Calculated properties

With PBEsol, we obtain for the (321) face of Ti-Cu compound Ti3Cu [Pm-3n] a surface energy γ of 2.30 J/m². With PBEsol, we obtain for the (012) surface of Tl2Sb2O(PO4)2 [P21/c] a surface energy γ of 0.17 J/m².